First-principles data

Calculations on Al-site Gd (GdAl) in zinc-blende aluminum phosphide in F-43m with DD-RSH-CAM (remark: a charge may not be stable; 4f levels left out) yield an E(+/0) - E_VBM of 0.39 eV and an E_CBM - E(+/0) of 2.10 eV. With HSE06 (relaxed in HSE06), we obtain for (O2)_i in a-Ga2O3 (remark: a learned potential made the glass; not checked against measurements; only 4 of 8 sites gave a value; it may sooner change its charge at most sites; a lower hop is often missed; one hop doesn't show how mobile it is; the sites that gave a value needn't be typical) a spread (1σ) over sites adjacent to voids in the lowest barrier for an elementary O2 diffusion step at charge 0 of 0.78 eV. Calculations on the aqueous equilibrium [Sr(H2O)9]²⁺ + C10H12N2O8⁴⁻ ⇌ [Sr(C10H12N2O8)(H2O)3]²⁻ + 6 H2O (ligand, in any protonation state: ethylenediaminetetraacetate) with ωB97M-V/SMD//B3LYP-D4 with no outer waters (remark: this method missed its lab check; the method's mean absolute error on like measurements is 9.3 log units) yield a common logarithm of the equilibrium binding constant at 25 °C of 25.8 and a Δ_rG⦵(25 °C) of -147.2 kJ/mol. Calculations on one H substituting for O in amorphous In-Sn-Zn oxide (In:Sn:Zn = 3:1:2) (E_F = E_C, 12 sampled sites capable of trapping electrons) with DD-PBE0 (remark: a learned potential made the glass; not checked against measurements) yield a share of sites most stable in charge state +1 of 100 %. With DD-r²SCAN, we obtain for a complex of substitutional Ge and substitutional Au (GeSi–AuSi) in c-silicon (net spin moment: 3 μB for charge 0, 2 μB for charge -1, metastable defect configuration for charge -1) (remark: the spin is unsure; the pair isn't bound at some charges) an E(0/−) - E_VBM of 0.76 eV and an E_CBM - E(0/−) of 0.39 eV. Calculations on the reaction NH3 → NH2* + H* (dissociative adsorption) on bare Pt(111) surface (surface supercell of 1.07 nm²) with transition-state theory on RPBE//r²SCAN+rVV10 (remark: r2SCAN+rVV10 missed its lab check on barriers; its electronic state is in doubt) yield a log10(rate/s⁻¹) per free site from the gas at 1 Torr, 300 °C of -3.8, a log10(rate/s⁻¹) per free site from the gas at 1 Torr, 400 °C of -2.8, a log10 of the rate constant in s⁻¹ from the adsorbed state at 100 °C of -3.4, a log10 of the rate constant in s⁻¹ from the adsorbed state at 200 °C of 0.0, a log10 of the rate constant in s⁻¹ from the adsorbed state at 300 °C of 2.2 and a log10 of the rate constant in s⁻¹ from the adsorbed state at 400 °C of 3.8. Calculations on Ru substituting for Si at the (011) twin boundary in MnP-type NiSi (3.01 solute atoms per nm²) with r²SCAN + Landauer transport (remark: this method missed its lab check on pure metals' clean boundaries; the solute changed the boundary's structure; may not be converged) yield a change in specific resistance relative to the clean grain boundary of 0.8 fΩ m², an areal resistance of 2.64 fΩ m², a mean electron reflectance of 59.8 % and a G/A (Landauer) of 0.2266 ×10¹⁵ S/m². With HSE06, we obtain for a complex of Al-site Mg and Al-site Hf (MgAl–HfAl) in wurtzite aluminum nitride in P63mc (minimum-energy configuration at every charge state) (remark: not checked against measurements) a ΔE_form at ε_vol = -1.5% (hydrostatic), q = -1, E_F at VBM of 283 meV, a ΔE_form at ε_vol = +1.5% (hydrostatic), q = -1, E_F at VBM of -279 meV, a formation energy at -2% (001) biaxial strain relative to the unstrained crystal, charge state -1, Fermi level at the valence band maximum of 819 meV, a formation energy at +2% (001) biaxial strain relative to the unstrained crystal, charge state -1, Fermi level at the valence band maximum of -872 meV, a formation enthalpy change of the defect in charge state -1 with uniaxial loading along [100] to -1% strain, preferred orientation, Fermi energy at the valence-band edge of 148 meV and a formation enthalpy change of the defect in charge state -1 with uniaxial loading along [100] to +1% strain, preferred orientation, Fermi energy at the valence-band edge of -159 meV. With r²SCAN+rVV10, we obtain for one Sr atom on free-standing monolayer 1T-PtSe2 with one Se vacancy in the upper face (at the transition state for passing through) (remark: the spin state depends on the k-mesh) a Hirshfeld moment on Sr of 0.03 μB and a total spin moment M_tot of 2 μB. With ωB97X-D3(BJ), we obtain for gaseous LaCl3(CO)⁺ (doublet, cation of: carbonyltrichlorolanthanum) an E_ZPE of 0.266 eV, a harmonic frequency of the softest vibrational mode of 16 cm^-1 and a harmonic wavenumber of the highest-frequency mode of 2335 cm^-1. With LAK on r²SCAN geometries, we obtain for the metal with the most spin at an O vacancy holding one H (charge 0; with one electron trapped on metals) in amorphous indium gallium zinc oxide with an atomic ratio of In:Ga:Zn = 1:1:4 (remark: not checked against measurements; a learned potential made the glass; the isotropic part lacks core polarization; such forms are almost never the stable ones; some sites may ionize in a larger cell; some sites have a separate and much higher structure than the next lower charge's) a ⟨A_iso(¹¹⁵In)⟩ over 4 sites where that is In of 5412 MHz, an isotropic ¹¹⁵In HFCC (minimum over 4 sites with In as that atom) of 2395 MHz, a highest ¹¹⁵In Fermi contact hyperfine coupling over 4 sites where the metal in question is In of 7602 MHz, a site-to-site 1σ variation in the isotropic hyperfine coupling of ¹¹⁵In over the 4 sites where that is In of 2281 MHz, a mean isotropic ⁶⁹Ga HFC over 5 sites where that is Ga of 1894 MHz and an isotropic ⁶⁹Ga hyperfine coupling, lowest of 5 sites where that is Ga of 1222 MHz. Calculations on a complex of Se-site P and W-site Nb (PSe–NbW) in 2H-tungsten diselenide (2H, expt. lattice constants, q = 0, Cs defect symmetry) with RPBE yield an average distance between the defect P atom and 2 neighboring W atoms of 2.388 Å. Calculations on a complex of Ti-site Ga and Ti-site Al (GaTi–AlTi) in rutile titanium dioxide (charge -1, spin 1/2, about C1 symmetry, nucleus: Al with 6 O at 1.86 to 1.96 Å, part of the defect, 1.96 Å from the atom with the most spin) with PBEsol on HSE06 geometries (remark: this charge is never the stable one; the isotropic part lacks core polarization) yield an isotropic ²⁷Al HFCC of -15.9 MHz and an axial part b of the aluminum-27 hyperfine interaction (A∥ = A_iso + 2b) of 0.62 MHz. With PBEsol (partly with r²SCAN force constants) + T-matrix and Boltzmann transport, we obtain for interstitial Si in alpha-Al2O3 in R-3c (charge +2, no free-carrier scattering, 1e20 defects/cm³, averaged over directions) (remark: the same calculation in r2SCAN missed its lab check on dopants that give free carriers; the defect's scattering is probably a little low) a lattice thermal conductivity κ_L at room temperature with the defect modeled as a massless force-constant perturbation of 24.1 W m-1 K-1. Calculations on an adatom of F on free-standing monolayer 2H-WTe2 with dielectric-dependent range-separated hybrid r²SCAN yield a most stable charge state for E_F at midgap of -1 e, a largest stable q (signed) of 1 e and a lowest accessible stable charge state q of -1 e. With rev-vdW-DF2, we obtain for the transition state for diffusion of O into the Rh(111) surface (the most weakly bound atom of an adsorbed layer of 14.2 O atoms/nm² (8 per cell), with the others left on the surface, between its most stable site up to 2.15 Å deep and that 2.15 to 4.3 Å deep) a largest atomic displacement in the host lattice caused by all the cell's oxygen atoms together of 1.03 Å and a lattice distortion energy of the host per cell, induced by all O atoms together of 4.40 eV. Calculations on a complex of Hf-site Sr and Hf-site Sr (SrHf–SrHf) in ordered Hf0.5Zr0.5O2 in Pc (polar orthorhombic phase, Hf and Zr in alternate (001) planes, charge -1, spin 1/2, about C1 symmetry, nucleus: Zr with 7 O at 2.03 to 2.38 Å, 2.11 Å from the atom with the most spin) with PBEsol on HSE06 geometries (remark: this charge is never the stable one; the isotropic part is numerically unsure by about 3 MHz; the isotropic part lacks core polarization) yield a ⁹¹Zr isotropic hyperfine coupling constant of 10.3 MHz. With HSE06 on r²SCAN geometries, we obtain for Si on Al's site at the Al core of the 30° Shockley partial in AlAs in F-43m (Burgers vector 1/6⟨112⟩, line along ⟨110⟩, glide plane (111), core structure: glide set, with its core atoms paired along the line, one defect per 16.1 Å of line) (remark: not checked against measurements) an equilibrium charge state q at the dislocation core for E_F = E_VBM + E_g/2 of 1 e and an equilibrium charge state q in the bulk for E_F = E_VBM + E_g/2 of 1 e. With HSE06 ΔSCF on r²SCAN+rVV10 geometries, we obtain for a surface Hf atom (bonded to 6 O, and to F of the adsorbate; 1.8 Å below the adsorbate-free surface's top heavy atom) beside intact adsorbed SF4 on surface-hydroxylated m-HfO2(-111) (2.3 OH_t and 2.3 OH_br per nm²) (areal coverage of 0.76 per square nanometer) (remark: its lab check passed, but had no case like this; partly dissociated, with a bond stretched by over 18%; its calibration, in a metal, may not carry over; at best metastable, as a reacted form is lower; less sure for a transition metal in a compound) an E_B(Hf 4f7/2) (adsorbate-free surface E_vac = 0, calibrated to one experimental line) of 21.50 eV. With optB88-vdW//rev-vdW-DF2, we obtain for the H-transfer step from adsorbed Ni(C2H5)Cl to the Ni(111) surface, Ni(C2H5)Cl* → Ni(C2H4)Cl* + H* (remark: this method puts whole depositions too far uphill) a reaction energy relative to isolated adsorbed species, without coadsorbate interactions of -0.33 eV. Calculations on polar orthorhombic (Pca21) Hf0.75Zr0.25O2 with Mg on 3.12% of the cation sites and compensating vacancies on 1.56% of the O sites (stress-free, one quasi-random Hf23Zr8MgO63 cell, single domain, axis 1 the long one and 3 along the polarization as counted from fluorite) with r²SCAN+rVV10 yield an electronic (clamped-ion) part of the piezoelectric coefficient e33 of 0.59 C/m2, an e33 − e33^(0), with e33^(0) the clamped-ion term of -1.89 C/m2 and a clamped-ion component C33 of the elastic tensor of 440 GPa. Calculations on the reaction SiH3CH3* → CH3* + SiH3* on Si-terminated NbSi2(10-12) precovered with 7.8 CH3O per nm² (1.53 nm² cell) with r²SCAN+rVV10//rev-vdW-DF2 (remark: not checked against measurements; the surface itself rearranges; an adsorbed state may be short-lived; the layer rearranges into a higher form than its reference, and a lower one may exist) yield a reaction energy relative to isolated adsorbed species, without coadsorbate interactions of 0.74 eV. Calculations on Ge-site Mg (MgGe) in hexagonal germania (net spin moment: 0 μB for charge 0, 1 μB for charge -1, metastable defect configuration for charge 0) with HSE06 (remark: it has rearranged away from the named sites; a lower electronic state was found; one vibration describes it poorly; from an extrapolated curve; such barriers missed their lab check, and real ones can be far lower) yield a classical activation energy for electron capture at charge 0, from the CC diagram of 0.08 eV. Calculations on a single Rh interstitial in H-free a-SiOC containing 9% C (defect charge +3, E_F at mid-gap, mean over cells (lowest-energy site in each)) with r2SCAN (remark: not checked against measurements; the glass is a bond-switching model) yield a solution energy relative to bulk Rh of 8.85 eV and a solution energy relative to a free Rh atom of 3.45 eV. Calculations on an ordered monolayer of the carboxylic acid C7H5F9O2 (R-COOH → RCOO* + ½ H2, R = 1H,1H,2H,2H-perfluorohexyl) on clean tantalum (110) surface (areal density 3.26 nm⁻², 1-molecule supercell) with rev-vdW-DF2 (remark: this kind of calculation missed its lab check; such tilts were far too large; a carboxylate has bent over, and binds through its carbon too) yield a chain tilt with respect to the substrate normal of 42 degrees. Calculations on the aqueous cleavage of the Si-N bond of SiH(OH)2-NHSiH3 (a cluster model of silicon nitride) by HF with H3O⁺ (3 further explicit waters, etchant at 1 mol/L, its parts already together, associative path) with DLPNO-CCSD(T)/CBS//B3LYP-D4 plus ωB97M-V/SMD solvation (remark: this method missed its lab check) yield a Gibbs free energy of the reactant complex relative to the separated reactants at 25 °C of 14.6 kJ/mol. Calculations on a complex of Si-site Mg and C on the Si site (MgSi–CSi) in 4H-silicon carbide (4H polytype, charge +1, Cs symmetry, local vibrational mode: the highest of 4, mainly a stretch of C-C) with r2SCAN (remark: the ground state's spin is unsure) yield a ¹²C→¹³C isotope shift of the harmonic frequency for the defect's C atom of -25.1 cm^-1 and a harmonic frequency shift on substituting ¹³C for ¹²C at a neighbouring site 1.43 Å from the defect C atom of -19.6 cm^-1. Calculations on an In atom (with a share of the trapped electrons; neighbours O at 2.08, 2.15 and 2.18 Å; nearest metal In at 2.85 Å; 2.3 Å from the defect) at an O vacancy holding one H (charge -1; as H on metal; the missing O was bonded to 1 In and 2 Ga; nearest metals Ga at 1.9 Å, Ga at 2.0 Å, In at 2.3 Å, In at 3.0 Å and Zn at 3.5 Å) in amorphous indium gallium zinc oxide with an atomic ratio of In:Ga:Zn = 2:1:1 with r²SCAN ΔSCF (remark: not checked against measurements; a learned potential made the glass; it may ionize in a larger cell; metals trap two of the electrons, and in HSE06 such forms are almost never as stable as charge +1; without the cell's charged background, about 0.2 eV higher per unit of positive charge) yield an In 3d core-level binding energy shift relative to the In average in the defect-free film of -0.53 eV. Calculations on a recoiling Mo atom in molybdenum disulphide (polytype 2H, knock-on atom with 6 bonds to S, 150-atom box at 0 K, r2SCAN+rVV10 cell parameters, knock-on direction roughly 3° from [0001] and 48° away from heading toward a bonded neighbor, S atom 4.7 Å ahead lying 0.2 Å off the launch axis) with r²SCAN molecular dynamics (remark: not checked against measurements; from the kinematics of one head-on collision with a free atom) yield a threshold Xe ion energy for any lasting displacement damage of 15.4 eV and a knock-on threshold E_th (incident electron energy, any stable defect) of 454 keV. Calculations on In2O3 (cubic, Ia-3) with 4.17% S occupancy of the O sublattice (1.9×10²¹ cm⁻³) (periodic dopants in the neutral charge state, lattice vectors of the r2SCAN-relaxed undoped host, spin-orbit effects omitted) with HSE06 on r²SCAN geometries (remark: not checked against measurements) yield a calculated average energy of the dopant-induced band in the gap above E_v of 0.27 eV, a calculated E_min − E_VBM for the impurity band in the gap of 0.01 eV, a calculated upper edge of the in-gap impurity band relative to the VBM of 0.52 eV, a fractional occupancy f of the in-gap impurity band of 100 %, a percentage sulfur character of the dopant-induced band in the gap of 25 % and a projection of the in-gap impurity band onto the atoms adjacent to S of 8 %. Calculations on cleavage through a sheet of As on Cu sites in the (100) plane of copper in Fm-3m (As coverage 3.92 atoms nm⁻² or 1 per 4 primitive 1×1 cells, no net cell charge, cleavage through a 1.79 Å interlayer gap) with RPBE on rescaled r²SCAN geometries (remark: the same calculation in r2SCAN missed its lab check) yield a change in relaxed work of separation per As atom (bulk-to-surface segregation energy, negative if embrittling) of -0.94 eV and a change in relaxed work of separation ΔW_sep/W_sep,0 relative to the pure crystal of -22.5 %. Calculations on the HCl-induced splitting of the Si–N bond in a water-solvated silicon nitride cluster (Si(NH2)2F-NHSiH3) (with 3 extra waters treated explicitly, 1 mol L⁻¹ preassembled etchant, via an associative path other than the lowest path identified) with r²SCAN-D4/SMD//B3LYP-D4 (remark: this method missed its lab check; ωB97M-V's Si-N barriers are far below those from measured etch rates) yield a ΔG‡(25 °C, largest rise from reactants or any earlier minimum) of 75.6 kJ/mol.